Task: estimate the HSE06 result for GeClI [Pnma].
Answer: calculated band gap 3.22 eV